Computed values

formula	space group	method	bulk modulus [GPa]
cubic Na10YbSn12	I-43m	r²SCAN	24
tetragonal Pt2AgIn2	P4/mbm	r²SCAN	136